DFT results

compound & symmetry & system & theory & remark & result \\
\hline
HfS2 & - & free-standing 2D crystal & DFT (LDA) & - & VBM depth below vacuum 6.56 eV \\
zinc-blende CdS & F-43m & (110) surface plane, 8.4 Å thick film & DFT (LDA) & - & surface energy γ 0.59 J/m^2 \\
ferroelectric TaLiO3 & R3c & neutral tantalum-on-lithium antisite (Ta_Li), 40-atom simulation cell & DFT-PBEsol & doubtful & largest on-site spin moment 0.675 μ_B \\
C11b NbSi2 & - & rhenium on the niobium site (Re_Nb), 1 out of 9 & DFT-PBEsol & - & ΔE_sub -0.17 eV \\
PbZnPdRu & P4mm & (110) surface plane, 11.4 Å thick film & PW91 & - & work function φ 4.39 eV \\
Mo3Se5S & - & free-standing 2D crystal & DFT-PBE & doubtful & VBM depth below vacuum 5.51 eV \\
PdNiSi2 & P21/m & - & DFT-PBE & - & unit cell dimension a 5.419 Å; lattice parameter b 3.403 Å; c 5.939 Å; calculated density 6.711 g cm⁻³; average nearest-neighbor distance ⟨d_NN⟩ 2.352 Å; cell angle beta (conventional cell) 90.47 deg \\
HgCdTe2 & P-4m2 & - & PBE+D4 & - & V/N 35.4 Å^3/atom \\